First-principles data

## orthorhombic BaNiIn₄ (Cmcm, orthorhombic)
r2SCAN results
remark: metallic, and in good metals electrons carry most of the heat
Pugh ratio (K/G): 1.62
compressional wave velocity: 3.57 km/s
shear wave velocity: 2.08 km/s
average speed of sound: 2.30 km/s
Debye temperature: 235 K
minimum lattice thermal conductivity: 0.50 W m-1 K-1

## Mg5In8Sn (I-4)
r2SCAN results
average volume per atom: 25.4 Å³ per atom

## orthorhombic ordered ScAs₀.₇₅P₀.₂₅ (Cmmm, orthorhombic)
r2SCAN results
remark: metallic, and in good metals electrons carry most of the heat
Pugh ratio (K/G): 1.50
compressional wave velocity: 6.29 km/s
shear wave velocity: 3.74 km/s
average speed of sound: 4.14 km/s
Debye temperature: 454 K
minimum lattice thermal conductivity: 1.0 W m-1 K-1

## rhombohedral SrZnAsCl (R3̄m, rhombohedral)
HSE06 results
computed energy gap: 1.37 eV